Calculated properties

Ba3P (No. 193), at 2 GPa / DFT-r2SCAN / lowest optical phonon at the zone centre (negative if imaginary) 34.02 cm⁻¹
Mg2ZnO3 (No. 139), -1.6% strain applied along the [100] axis / DFT-PBEsol / lowest optical phonon at the zone centre (negative if imaginary) 160.9 cm⁻¹
Ruddlesden-Popper dibarium stannate (No. 139) / rigid-ion Morse (force field) / lowest optical phonon at the zone centre (negative if imaginary) 86.59 cm⁻¹
Ta2MoHg (No. 225) / DFT-r2SCAN / lowest optical phonon at the zone centre (negative if imaginary) 119.0 cm⁻¹